In4AsP3 (space group P-43m) by r²SCAN+rVV10 => polycrystalline shear modulus in the Voigt-Reuss-Hill approximation 32.61 GPa, Hill-averaged Young's modulus 84.27 GPa, C11 95.31 GPa, C12 53.56 GPa, C44 43.99 GPa, Poisson's ratio νH in the Hill approximation 0.292
Ni3Al4 (001) (space group C2/m, no. 12), 4.6-Å-thick slab by r2SCAN meta-GGA (remark: doubtful) => density of states within about 0.2 eV of the Fermi energy 0.606 states/eV per atom